Computed values

Al-terminated θ-CuAl2(100) under a thin melt-quenched Al2O3 layer, overlayer of 52 atoms/nm², averaged over 2 samples, substrate cut with its top layer 1.09 Å above the next (Al) layer, surface cell area 115 Å² | DFT (r2SCAN) (remark: not checked against measurements; a learned potential made the layer; the bare face reconstructs in this cell) | k∥-conserving fraction of electron reflection 0.45 | interband reflection probability of electrons 0.44
polar orthorhombic (Pca21) Hf0.5Zr0.5O2 with Cd on 3.12% of the cation sites and compensating vacancies on 1.56% of the O sites, zero stress, single Zr16Hf15CdO63 SQS, homogeneous polarization switching via the tetragonal phase | r²SCAN+rVV10 (remark: not checked against measurements) | barrier height for polarization switching 49.5 meV per formula unit | energy of the polarization-reversed state with respect to the starting state, for a fixed dopant arrangement 13.1 meV per formula unit | Psp (half the switching charge along c) 49.4 μC cm⁻²
amorphous multicomponent oxide with In, Ga and Zn cations in a mole ratio of 4:1:1, In atom (bonded to 5 O; 3.62 Å from the defect) at an O vacancy holding two H (charge 0; as two H on metals; the missing O was bonded to 3 In and 1 Zn; nearest metals In at 2.1 Å, In at 2.1 Å, In at 2.1 Å, In at 3.3 Å and In at 3.8 Å) | LAK on r²SCAN geometries (remark: such values missed their lab check, which had only other elements; a learned potential made the glass; includes a lasting rearrangement of the glass) | C_Q(¹¹⁵In) 178 MHz
Ga0.75Sc0.25N (wurtzite), Gd content 4.17% of cation sites, cell and ions relaxed to zero stress, one Ga34Sc12Gd2N48 SQS cell, single ferroelectric domain | hybrid DFT (HSE06) (remark: not checked against measurements) | stiffness matrix element C11 290 GPa | stiffness matrix element C12 137 GPa | stiffness matrix element C13 118 GPa | stiffness matrix element C33 251 GPa | stiffness matrix element C44 80 GPa
unmodified molybdenum (110), ordered monolayer of the alkyne C14H26 (R-C≡CH → RCC* + ½ H2, R = dodecyl), packing density 4.09 molecules/nm², 2 per supercell | r²SCAN+rVV10 on rev-vdW-DF2 geometries (remark: not checked against measurements) | SAM formation energy per molecule vs the unfunctionalized surface and gas-phase precursor (negative if exothermic) -4.56 eV | bare-surface work function Φ0 4.77 eV
CsCl-type RuSi(110) / 6.7 O atoms nm⁻² / CsCl-type RuSi(110), lower layer first, close-packed rows parallel | DFT (r2SCAN) (remark: this method missed its lab check; an idealized interface; the parted faces rebuild; a lower structure may exist) | W_sep at the weakest cut 2.15 J/m²
reaction 3 Al(CH3)3(g) + TiI4(g) → Al3Ti(s) + 5/2 C2H6(g) + 4 CH3I(g) | CCSD(T) with measured sublimation enthalpies and rev-vdW-DF2's formation energy of the solid | ΔrH(298 K) 1.49 eV
a-SiO2 with 4.1 OH/nm², reaction O-H* + O-AlEt2* → (O)2AlEt* + C2H6 (later ligand exchange; following O-H* + AlEt3 → O-AlEt2* + C2H6; the grafted Al is bonded to one O and one OH of the surface), slab model with a 1.45 nm² lateral cell | r²SCAN+rVV10 (remark: one patch of a glass that a learned potential made) | Bader partial charge of the reacting aluminum atom at the transition state 2.48 e | Bader partial charge of the reacting carbon atom at the transition state -0.69 e
gaseous Zn(OH)(acac), name: (acetylacetonato)(hydroxo)zinc | ωB97M-V//ωB97X-D3(BJ) | C 2p character of the orbital vacated on vertical ionization 60 % | O 2p character of the orbital vacated on vertical ionization 34 % | r_rms of the orbital vacated on vertical ionisation 1.8 Å
bare (110) face of RuAl, surface Ru atom (bonded to 6 Al and 4 Ru, and to I of the adsorbate; 0.1 Å above the adsorbate-free surface's top heavy atom; one of 2 alike) beside intact adsorbed SiH2I2, 1.00 nm⁻² coverage | r²SCAN on r²SCAN+rVV10 geometries (remark: at best metastable, as a reacted form is lower) | Bader effective charge of ruthenium in the ground state -1.70 e | QTAIM charge of Ru in the presence of the core hole, including the hole's charge -1.54 e
diamond cubic Si (Fd-3m), interstitial Mg, net spin 0 μB at charge +2 and 1 μB at charge +1 | hybrid DFT (HSE06) (remark: depends on the cell's size; such values missed their lab check) | relaxation energy in charge state +2, from the equilibrium geometry of charge state +1 0.01 eV | electron–phonon coupling strength (Huang–Rhys factor) in charge state +2, from the geometry of charge state +1 0.18 | effective harmonic phonon energy of the q = +2 potential energy curve in the +2/+1 configuration coordinate diagram 32 meV | relaxation energy in charge state +1, from the equilibrium geometry of charge state +2 0.01 eV | electron–phonon coupling strength (Huang–Rhys factor) in charge state +1, from the geometry of charge state +2 0.17 | effective harmonic phonon energy of the q = +1 potential energy curve in the +2/+1 configuration coordinate diagram 31 meV
rutile TiO2 with 2 Ti replaced by Ga and 1 oxygen vacancy in a supercell of 12 formula units, lowest arrangement found, stress-free, space group Pmm2, the ideal rutile cell's axes a ≤ b, single domain at 0 K and fixed strain | DFT (LDA) (remark: the same calculation in r2SCAN+rVV10 missed its lab check; functionals disagree over twofold along one direction; the cell is polar, so this may be a frozen ferroelectric's response; undoped rutile TiO2 comes out much too soft) | lowest principal static dielectric constant 73.5 | second-largest eigenvalue of the total (electronic + ionic) dielectric tensor 122 | static relative permittivity εr (maximum principal value) 366
shorted VN/BaTiO3/VN ferroelectric capacitor (tetragonal P4mm film, all layers (001)-oriented), 17 cation planes thick, ending in BaO, rock-salt VN strained to fit the film, abrupt single-domain model | LDA on r²SCAN+rVV10 geometries (remark: not checked against measurements; carriers spilled into the film in r2SCAN+rVV10, so barriers and fields reflect a pinned band edge, not the interface) | through-thickness electric field in the film (positive along P, negative against it) 1.5 MV/cm
adatom of H on free-standing monolayer MoS2 (2H) under 2% biaxial tension | hybrid DFT (HSE06) (remark: such sites, shapes and spins missed their lab check) | h_H above the outer atomic plane (q = 0) 1.12 Å | Bader charge of the H atom in charge state 0 0.03 e | total spin moment, charge state -1 0.0 μ_B | nearest-neighbour H–S distance in charge state -1 1.39 Å | h_H above the outer atomic plane (q = -1) 1.09 Å | Bader charge of the H atom in charge state -1 -0.04 e
Al adatom on the CrB-type HfAl(001) surface with mixed Al/Hf termination, ideal, unreconstructed surface | DFT (r2SCAN) (remark: not checked against measurements; uses lower magnetic states in which it wasn't relaxed; this ideal face wouldn't be stable in equilibrium) | effective formation energy (stoichiometric bulk reference, 300 °C) -0.24 eV
decomposition of adsorbed Si(CH3)2(OC(CH3)(CHC(CH3)(O))) to adsorbed acetylacetonate and adsorbed Si(CH3)2 on Ni(111), acac: acetylacetonate | optB88-vdW//rev-vdW-DF2 (remark: the same calculation in rev-vdW-DF2 missed its lab check) | activation energy from the adsorbed reactant 0.61 eV
CH3CH_ads → CH2CH_ads + H_ads on silicon-terminated TaSi2(10-12) | optB88-vdW//rev-vdW-DF2 (remark: not checked against measurements) | ΔEr (each adsorbed species calculated separately) 0.12 eV
single Ir adatom at an A-type step on Ir(111) with Mg in every other edge site | r²SCAN+rVV10 (remark: the adatom is metastable, as it's lower once it enters or rearranges the surface; the added element's arrangement is assumed) | nearest-neighbor Ir distance at the step foot 2.50 Å | Bader charge at the foot of the step -0.39 e | magnitude of the Hirshfeld spin moment at the step's foot 0.19 μ_B
porous organosilicate glass (SiCOH) with two methyl groups to three Si (modelled as Si27C18O45H54), reaction Si-CH3 + H2O → Si-OH + CH4 of one molecule with one Si-CH3 bond, at one 1.84 Å bond picked as typical, with the attacked Si bonded to 3 O and 1 C, and the leaving C to 3 H and 1 Si at angles of 111°, 111° and 111° to the bond | transition-state theory on r²SCAN+rVV10 (remark: not checked against measurements; the glass is a bond-switching model; no tunnelling or back reaction) | log₁₀(k0/s⁻¹) at 25 °C, with the zero-point term absorbed into the prefactor k0 13.8 | common logarithm of the rate constant in s⁻¹ at T = 400 °C, given a molecule neighboring the bond -4.6 | reaction rate per bond at 400 °C in equilibrium with a gas reservoir at 1 bar (log10 of the value in s⁻¹) -8.4 | log₁₀(k0/s⁻¹) at 400 °C, with the zero-point term absorbed into the prefactor k0 12.6 | common logarithm of the rate constant in s⁻¹ at T = 900 °C, given a molecule neighboring the bond 2.4 | reaction rate per bond at 900 °C in equilibrium with a gas reservoir at 1 bar (log10 of the value in s⁻¹) -2.5
amorphous multicomponent oxide with In, Ga and Zn cations in a mole ratio of 2:1:1, O atom (bonded to 1 In and 2 Ga; 3.89 Å from the defect) at an O vacancy holding two H (charge +2; as one H on metal and a hydroxyl; the missing O was bonded to 3 In and 1 Zn; nearest metals Zn at 1.8 Å, In at 2.1 Å, In at 2.4 Å, In at 2.4 Å and Ga at 3.8 Å) | HSE06 on r²SCAN geometries (remark: such values missed their lab check; a learned potential made the glass) | ¹⁷O C_Q 5.99 MHz
6.25 cat.% Mo-doped tetragonal HfO2 (P42/nmc) with compensating vacancies on 3.12% of cation sites, zero stress, one Hf29Mo2O64 special quasirandom structure (SQS) | r²SCAN+rVV10 (remark: this method missed its lab check; the tetragonal cell is distorted, and is tetragonal only on average) | mean static dielectric constant at fixed strain 37.5 | smallest eigenvalue of the static εr tensor at zero strain change 20.2 | intermediate principal component of the static permittivity tensor (clamped) 40.4 | largest principal static dielectric constant at fixed strain 52.0
gas-phase dissociative ionization e⁻ + i-C4H10 → tBu + H⁺ + 2 e⁻, parent molecule: isobutane | r²SCAN-D4//ωB97X-D3(BJ) | thermochemical threshold Eth(0 K) 17.38 eV
a-Al2O3 (7.2 OH/nm²), tetrakis(dimethylamido)hafnium adsorbed on a full inhibitor layer of (dimethylamino)trimethylsilane (bound by SiMe3(NMe2) + H* → SiC3H9* + C2H7N; 2.7 per nm²), less one molecule per cell,, 1.11 nm² surface unit cell, gas-phase pressure of 10 Pa | transition-state theory on r²SCAN+rVV10 (remark: not checked against measurements; one patch of a glass that a learned potential made; the slab has a lower form; with estimated vibrations) | common logarithm of the fraction of sites occupied by the intact molecule at equilibrium at 250 °C, disregarding reactions -6.0
wurtzite GaN with Fe on 25% of the cation sites, stress-free, one quasi-random Ga36Fe12N48 cell, single domain | hybrid DFT (HSE06) (remark: not checked against measurements; an electronic state is unsure) | piezoelectric stress coefficient e33 0.78 C m⁻² | piezoelectric stress coefficient e31 -0.39 C m⁻² | piezoelectric stress coefficient e15 -0.22 C m⁻² | piezoelectric stress constant e31,f of a clamped thin film -0.63 C m⁻²